With HSE06+D3, we obtain for C16H4Cl4N4 (P-1) (at 1 GPa) a calculated band gap of 2.31 eV.
Calculations on B2 YMg with HSE06 yield a calculated band gap of 0.00 eV.
With HSE06+D3(BJ), we obtain for C12H8AuN5O3 (C2, no. 5) a calculated band gap of 2.39 eV.
With r2SCAN, we obtain for Al4GaAsSb4 (Cm, no. 8) a calculated band gap of 1.10 eV.